{"formula": "orthorhombic Ru2In3Pb", "sg": "Fmmm", "xc": "PET-OMAD-S (machine-learned potential)", "θD from elastic constants [K]": 274.0}
{"formula": "orthorhombic Zr2Nb3MoN6", "sg": "Amm2", "xc": "PET-OMAD-S (machine-learned potential)", "θD from elastic constants [K]": 632.4}